{"compound": "Al2GaSb3", "space_group": "Imm2, #44", "method": "GW (G0W0 from PBE)", "calculated E_gap [eV]": 1.34}